Simulation summary

compound  space group  system  functional  remark  result
substitutional Al on an Zr site near the amorphous ZrO2/amorphous Al2O3 interface  -  layer: amorphous ZrO2, distance from interface 1: 4.7 Å, bonded atoms: 6 O  HSE06  one site in one model; involves a charge at which the stack's own anions bond to each other; not converged with the cell's size; this method missed its lab check  transition level above valence band of amorphous ZrO2 (+1/-1) 1.14 eV; transition level below conduction band of amorphous ZrO2 (+1/-1) 3.92 eV; transition level above valence band of amorphous Al2O3 (+1/-1) 1.17 eV; transition level below conduction band of amorphous Al2O3 (+1/-1) 4.27 eV
silicon-rich hydrogenated amorphous silicon nitride (SiN:H) with 13% H (modelled as Si52N56H16)  -  one triplet O2 molecule, at one cell's lowest site, centred 2.57 Å from the nearest atom of the undisturbed glass, closest contact O to H 2.53 Å, at rest  r2SCAN+rVV10  the glass is a bond-switching model; the search can miss sites where the gas takes an electron or reacts  Bader charge of the molecule -0.07 e; share of the free molecule's spin that stays on it 0.98; bond length in the molecule 1.228 Å; largest displacement of an atom of the glass 0.06 Å; strain energy of the glass 0.01 eV
NH2 adsorbed on bare Cu(110)  -  coverage 0.93 per nm², intact  vdW-DF2  the same calculation in r2SCAN+rVV10 missed its lab check  adsorption energy (negative if bound) -2.61 eV
amorphous HfO2 bearing 6.7 fluorine atoms per square nanometer  -  surface F atom (bonded to Hf, and to Hf of the adsorbate; 1.9 Å below the adsorbate-free surface's top heavy atom) beside intact adsorbed HfCp(NMe2)3, 0.84 nm⁻² coverage  PBEsol ΔSCF on r2SCAN+rVV10 geometries  its lab check passed, but had no case like this; one small patch, and a learned potential made the glass; the surface is metastable, as it has a lower form  core-level F 1s binding energy (from the vacuum level of the adsorbate-free surface, calibrated to one measured line) 691.25 eV
amorphous In-Ga-Zn oxide (In:Ga:Zn = 1:3:6)  -  Zn atom (bonded to 3 O and 1 H; to 3 O without the defect; 1.79 Å from the defect) at an O vacancy with one H 2.9 Å away (charge -1; as H on metal; the missing O was bonded to 1 Ga and 3 Zn; the metals nearest to the vacant site are Zn at 1.7 Å, Ga at 1.7 Å, Zn at 1.7 Å, Zn at 2.6 Å and Zn at 2.9 Å)  HSE06 on r2SCAN geometries  such values missed their lab check; a learned potential made the glass; metals trap two of the electrons, and in HSE06 such forms are almost never as stable as charge +1  quadrupole coupling C_Q of ⁶⁷Zn -32.9 MHz
gas-phase addition W((CH3)3CN)2(N(CH3)2)2 + H2 → WH((CH3)3CNH)((CH3)3CN)(N(CH3)2)2  -  -  r2SCAN-D4//ωB97X-D3(BJ)  not checked against measurements  activation enthalpy at 298 K (from separated reactants, singlet path) 132.9 kJ/mol
surface-hydroxylated anatase TiO2(001) (4.7 OH_t/nm²)  -  surface Ti atom (bonded to 6 O; 1.5 Å below the adsorbate-free surface's top heavy atom) beside intact adsorbed SiHCl3, 0.78 nm⁻² coverage  r2SCAN on r2SCAN+rVV10 geometries  the real surface's full reconstruction is left out  Bader charge of Ti (ground state) 2.34 e; Bader charge of Ti (with the core hole, counting its charge) 2.14 e
P on Si's site with added H near the interface of nitrided SiO2 on the polar faces of 4H-SiC  -  3.3 Å into 4H-SiC from interface 1, Si face (0001) of 4H-SiC against nitrided SiO2  r2SCAN  one site in one model; the passivant doesn't stay bonded at the defect; not checked against measurements  binding energy (positive if bound) relative to a free H atom (charge 0 before and after) 2.33 eV; binding energy (positive if bound) relative to a free H atom (Fermi level at mid-gap of 4H-SiC) 1.03 eV; binding energy (positive if bound) relative to a free H atom (Fermi level at the CBM of 4H-SiC) 2.27 eV
H2O2/F⁻ oxidation of the Si-Si bond in the silicon cluster model SiH(SiH3)F-SiH3, in water  -  3 additional explicit water molecules, 1 M preassociated etchant, stepwise oxidation  ωB97M-V/C-PCM//B3LYP-D4  this method missed its lab check  Gibbs energy barrier at 25 °C (largest rise from the reactants or any minimum reached first, even off the path) 47.0 kJ/mol; log10 of the Eyring rate per bond in s⁻¹ (25 °C, 1 mol/L of preassociated etchant) 4.6
(101) surface of α-cristobalite SiO2 with 4.9 Q³ silanols/nm²  -  band of the antisymmetric Si-O stretch of O bonded to two Si (one mode per cell) at the reacting site before the step O-SiMe3* + InMe3 → O-InMe2* + SiMe4 (earlier: SiMe3(NMe2) binds at O-H and loses NMe2 as HNMe2), slab model with a cell area of 1.6 nm²  PBEsol  not checked against measurements; rough, from few k-points  infrared intensity (per cell, summed over both in-plane directions) 10 km/mol
the reaction HfF4* + SiH3* → HfF3* + SiH3F* on Si-terminated HfSi(210) (axes b < c < a)  -  -  rev-vdW-DF2  this method puts whole depositions too far uphill  reaction energy (each species adsorbed separately) 0.69 eV
the reaction AlH3I* → AlH2I* + H* on Al-terminated D023-ZrAl3(110)  -  -  r2SCAN+rVV10//rev-vdW-DF2  the same calculation in rev-vdW-DF2 missed its lab check  activation barrier from the adsorbed reactant 0.10 eV
amorphous In-Ga-Zn oxide (In:Ga:Zn = 3:1:1)  -  O atom (bonded to 3 In; 3.61 Å from the defect) at an O vacancy holding one H (charge -1; as H on metal; the missing O was bonded to 3 In and 1 Zn; nearest metals In at 2.0 Å, Zn at 2.2 Å, In at 2.3 Å, In at 2.3 Å and Ga at 3.0 Å)  LAK on r2SCAN geometries  such values missed their lab check; a learned potential made the glass; it may ionize in a larger cell; metals trap two of the electrons, and in HSE06 such forms are almost never as stable as charge +1; includes a lasting rearrangement of the glass  quadrupole coupling C_Q of ¹⁷O 3.07 MHz
elemental bismuth (Bi)  R-3m  cleavage along the (11-20) plane, A7-type, interlayer spacing of 2.27 Å at the cleavage plane  PBEsol on rescaled r2SCAN geometries  not checked against measurements  rigid work of separation (both faces together, unrelaxed) 1.276 J/m²; peak traction (in rigid separation, estimated at r2SCAN's peak opening) 8.06 GPa
O vacancy near the interface of SiO2 on Si3N4 (model 2)  -  layer: amorphous SiO2, distance from interface 1: 3.2 Å, bonded atoms: 2 Si  HSE06  one site in one model  net spin moment (charge state 0) 0.00 μB; shortest distance across the vacancy, Si-Si (charge state 0) 2.52 Å
single S adatom on uncoated TaC(100)  -  -  transition-state theory on rev-vdW-DF2 with r2SCAN+rVV10's prefactor  the same calculation in r2SCAN+rVV10 missed its lab check on barriers  rate per path of hopping in the easiest direction (25 °C) 770000 s⁻¹; rate per path of hopping in the easiest direction (100 °C) 1.6e+07 s⁻¹; rate per path of hopping in the easiest direction (250 °C) 5.3e+08 s⁻¹; rate per path of hopping in the easiest direction (400 °C) 3.7e+09 s⁻¹
a-In-Zn-O (cation ratio In:Zn = 1:3)  -  O atom (bonded to 1 In and 3 Zn; 3.53 Å from the defect) at interstitial H (charge -1; as H on metal; nearest metals Zn at 1.6 Å, In at 1.9 Å, Zn at 2.7 Å, Zn at 3.0 Å and Zn at 3.1 Å)  r2SCAN  not checked against measurements; a learned potential made the glass; usually not the lowest form at this charge; without the cell's charged background, about 0.2 eV higher per unit of positive charge; with the core hole its sign may differ  initial-state O 1s binding-energy shift (relative to its element's mean in the defect-free film) 0.21 eV; initial-state O 1s binding-energy shift (relative to the same atom without the defect) 0.17 eV
amorphous GeSe  -  reaction Ge-Se + H2 → Ge-H + H-Se of one molecule with one Ge-Se bond, at one 2.48 Å bond picked for a low transition state, with the attacked Ge bonded to 2 Se and 2 Ge, and the leaving Se to 2 Ge at an angle of 86° to the bond, in the product  r2SCAN+rVV10  a learned potential made the glass; other bonds change too  distance from the attacked Ge to the leaving Se 3.64 Å; distance from the attacked Ge to the molecule's attacking H 1.55 Å; distance from the molecule's attacking H to the transferred H 4.07 Å; distance from the leaving Se to the transferred H 1.48 Å
N diffusion along the coincidence-site-lattice interface between Mo(110) and β-Si3N4(0001)  -  15:2 lattice match, 19.5° rotation, strains of 3.6% and 1.5% in Si3N4  r2SCAN  this method missed its lab check; an idealized interface  activation energy including any defect formation (along [-111]) 2.66 eV; activation energy including any defect formation (along [1-12]) 2.33 eV; activation energy in the easiest direction minus the bulk's 1.54 eV; activation energy in the easiest direction minus the bulk's, plus the segregation energy -0.49 eV
P21/c monoclinic phase of Hf0.5Zr0.5O2 with N dopants at 3.12% of anion sites and charge-neutralizing O vacancies at 1.56% of sites  -  polar-phase (001) in-plane lattice, ε∥ = 0%, this phase in its lowest-energy epitaxial orientation, single quasirandom Hf16Zr16O61N2 supercell  HSE06 on r2SCAN+rVV10 geometries  not checked against measurements  energy relative to the polar Pca21 film -64.0 meV per formula unit
amorphous 2:1:1 indium-gallium-zinc oxide  -  O atom (bonded to 3 In and 1 Ga; 3.45 Å from the defect) at an O vacancy with one H 2.6 Å away (charge -1; as H on metal; the missing O was bonded to 2 In and 2 Zn; the metals nearest to the vacant site are Zn at 1.6 Å, In at 1.9 Å, In at 2.1 Å, Zn at 2.5 Å and Zn at 3.5 Å)  LAK on r2SCAN geometries  such values missed their lab check; a learned potential made the glass; metals trap two of the electrons, and in HSE06 such forms are almost never as stable as charge +1  quadrupole coupling C_Q of ¹⁷O -3.62 MHz
amorphous 5:1:6 indium-gallium-zinc oxide  -  O atom (neighbours Zn at 2.00 Å (which has 4 O), In at 2.09 Å (4 O), Zn at 2.11 Å (4 O), In at 2.30 Å (6 O); 2.69 Å from the defect) at an O vacancy (charge +2; the missing O was bonded to 2 In and 2 Zn; nearest metals Zn at 2.1 Å, In at 2.2 Å, In at 2.3 Å, Zn at 2.4 Å and Zn at 3.2 Å)  r2SCAN  such values missed their lab check; a learned potential made the glass; the sign means little, as η is near 1  quadrupole coupling C_Q of ¹⁷O 3.03 MHz; field-gradient asymmetry η 0.89
GeH(GeH3)2-H + Br2 reaction (Ge–H oxidation, aqueous, Ge cluster model)  -  3 extra explicit waters, c(etchant) = 1 mol/L, oxidation in one step  ωB97M-V/C-PCM//B3LYP-D4  this method missed its lab check  Gibbs energy of the product complex relative to the separated reactants (25 °C) -177.5 kJ/mol
Si-O scission by H3PO4(aq) in Si(OH)3-OTi(OH)3 (Ti silicate cluster)  -  3 extra explicit H2O, [etchant] = 1 M, associative pathway  ωB97M-V/SMD//B3LYP-D4  this method missed its lab check; the change with temperature is unreliable; the metal has fewer neighbors than in many solids, so may react far more easily than its film; the metal may hold too few waters; forms with a further bridge, which can be much lower, were left out  Gibbs energy barrier at 80 °C (largest rise from the reactants or any minimum reached first) 58.6 kJ/mol; log10 of the Eyring rate per bond in s⁻¹ (80 °C, 1 mol/L of etchant) 4.2; Gibbs energy barrier at 160 °C (largest rise from the reactants or any minimum reached first) 69.2 kJ/mol; log10 of the Eyring rate per bond in s⁻¹ (160 °C, 1 mol/L of etchant) 4.6
a-Si3N4 with 4.3 NH2/nm² and 4.3 NH/nm²  -  etch step (*N)3SiF + HF(g) + HF(g) → (*N)2SiF2 + *NH + HF(g) (HF breaking the Si-N back bond, with a second HF as the proton's relay), attack on the 1.78 Å bond of the Si with pre-reaction bonds to F (1.60 Å) and N (1.73, 1.76, 1.78 Å), in a cell of 1.16 nm²  rev-vdW-DF2//r2SCAN+rVV10  not checked against measurements; a proton is already shared or passed in the adsorbed state; one patch of a glass that a learned potential made; one site of one small amorphous model; the surface is metastable, as it has a lower form  co-adsorption energy of both molecules before reaction (negative if bound) -1.56 eV
Ca-Nb co-doped wurtzite GaN with 25% Ca and 12.5% Nb on the cation sites  -  fully relaxed Ga30Ca12Nb6N48 supercell, one special quasi-random structure  HSE06  the same calculation in r2SCAN+rVV10 missed its lab check  optical permittivity perpendicular to c 5.52; optical permittivity along c 5.36
amorphous Ga-Zn oxide (Ga:Zn = 5:1)  -  O atom (neighbours Ga at 1.82 Å (which has 4 O), Ga at 1.84 Å (4 O), Ga at 1.98 Å (5 O)), defect-free, quenched sample 1, 1 eV broadening, energy scale calibrated to ZnO's measured peak  r2SCAN with half a core hole  such values missed their lab check; a learned potential made the glass  onset of the O K-edge absorption (where the cross-section reaches 0.25 Mb) 532.86 eV; centroid of the O K-edge absorption (over 528 to 548 eV) 539.59 eV; peak energy of the O K-edge absorption (1st of 3 peaks) 534.4 eV; peak energy of the O K-edge absorption (2nd of 3 peaks) 537.6 eV; peak energy of the O K-edge absorption (3rd of 3 peaks) 541.1 eV
MgZnSe2  P-4m2  Ta_Zn defect, ordered alloy, elemental reference states for all atomic chemical potentials  rev-vdW-DF2 with HSE06 band edges  not checked against measurements  formation energy with Fermi level in mid gap 2.63 eV; most stable charge with Fermi level in mid gap 2 e
CH3CH(CH3)NH adsorbed on Co/Si-terminated CoSi2(110)  -  -  rev-vdW-DF2  -  net Bader charge on the adsorbate -0.77 e; work function change on adsorption (one adsorbate per 1.21 nm²) -0.70 eV; highest harmonic wavenumber of the adsorbate 3253 cm-1
C diffusion along the coherent interface of Rh(111) with Ru(0001)  -  matched at 1:1 surface cells, rotated by 0°, Ru strained by -0.6% and -0.6%  RPBE  the same calculation in r2SCAN missed its lab check; an idealized interface  activation energy including any defect formation (along [-101]) 1.47 eV; activation energy including any defect formation (along [1-21]) 1.47 eV; activation energy in the easiest direction minus the bulk's -0.07 eV; activation energy in the easiest direction minus the bulk's, plus the segregation energy -0.15 eV
reaction Al(N(CH3)2)3I* → Al(N(CH3)2)2I* + N(CH3)2* on Al/Cu-terminated η2-CuAl(001) (axes b < c < a)  -  -  optB88-vdW//rev-vdW-DF2  the same calculation in rev-vdW-DF2 missed its lab check; DFT didn't follow the whole path  activation barrier from the adsorbed reactant 0.81 eV
amorphous 3:2:1 indium-gallium-zinc oxide  -  Ga atom (bonded to 4 O at 1.84 to 1.87 Å), quenched structure 5, no defects  r2SCAN  such values missed their lab check; a learned potential made the glass  quadrupole coupling C_Q of ⁷¹Ga -15.2 MHz; field-gradient asymmetry η 0.25